Calculated properties

- MgAg2SiTe4 in I-42m: hybrid DFT (HSE06) calculated smallest direct gap 1.396 eV